Simulation summary

Crystal	Symmetry	Case	Functional	Remark	Result
NiAl	Pm-3m	under uniaxial strain perpendicular to (111), in-plane lattice parameters fixed	DFT (PBEsol)	past the first instability in r2SCAN	σ_true at 15% tensile strain 25.7 GPa; σ_true at 18% tensile strain 26.8 GPa; σ_true at 21% tensile strain 27.4 GPa; σ_true at 24% tensile strain 27.7 GPa; σ_true at 27% tensile strain 27.7 GPa; σ_true at 30% tensile strain 27.6 GPa
RuAl	Pm-3m	[211] tensile deformation with full transverse and shear relaxation	DFT (r2SCAN)	run without spin, though a magnetic state lies lower at the highest stress; past the first instability in r2SCAN	σ_true at 15% tensile strain 26.1 GPa; σ_true at 17.5% tensile strain 27.1 GPa; σ_true at 20% tensile strain 27.6 GPa; σ_true at 22.5% tensile strain 27.5 GPa; σ_true at 25% tensile strain 27.0 GPa; σ_true at 27.5% tensile strain 26.1 GPa
AuAl2	Fm-3m	fluorite structure, uniaxial tension along [100], all other stress components relaxed	RPBE	past the first instability in r2SCAN	σ_true at 17.5% tensile strain 9.74 GPa; σ_true at 20% tensile strain 11.0 GPa; σ_true at 22.5% tensile strain 12.2 GPa; σ_true at 25% tensile strain 13.1 GPa; σ_true at 27.5% tensile strain 14.2 GPa; σ_true at 30% tensile strain 15.1 GPa
GaN	P63mc	wurtzite structure, under a constant hydrostatic tension of 2 GPa, in tension along [2-1-10], other stresses relaxed, stress and strain counted from the hydrostatic state	RPBE	-	σ_true at 30% tensile strain 30.7 GPa; σ_true at 32.5% tensile strain 30.0 GPa
HfO2	P21/c	baddeleyite structure, axes a < b < c, β = 100°, in tension along [100], other stresses relaxed	DFT (PBEsol)	-	σ_true at 11.2% tensile strain 26.5 GPa; σ_true at 11.9% tensile strain 27.7 GPa; σ_true at 12.2% tensile strain 28.0 GPa
BN	F-43m	[110] tensile deformation with full transverse and shear relaxation	DFT (r2SCAN)	-	σ_true at 1% tensile strain 8.95 GPa; σ_true at 2.5% tensile strain 21.3 GPa; σ_true at 5% tensile strain 39.0 GPa; σ_true at 7.5% tensile strain 53.4 GPa; σ_true at 10% tensile strain 64.9 GPa; σ_true at 12.5% tensile strain 73.7 GPa
Ta	Im-3m	[210] tensile deformation with full transverse and shear relaxation	RPBE	-	σ_true at 15% tensile strain 14.6 GPa; σ_true at 17.5% tensile strain 15.3 GPa; σ_true at 18.8% tensile strain 14.9 GPa; σ_true at 20% tensile strain 13.1 GPa
AlN	P6_3mc	ordered alloy formed by replacing 1 out of every 8 N atoms with P, WZ structure, P3m1 Al8N7P cell, charge state q = 0, tension ∥ [0001], other σij = 0	DFT (PBEsol)	-	σ_true at 12.5% tensile strain 29.3 GPa; σ_true at 12.8% tensile strain 29.3 GPa